formula  space group  method  magnetic moment [μB per atom]
Mg2Pd6Ag  P42/mnm, tetragonal  r²SCAN  0.00
WNi  P4/mmm, tetragonal  r²SCAN  0.00
Mn3RhSi  P213, cubic  r²SCAN  0.68
InMo6Se8 Chevrel phase  -  r²SCAN  0.00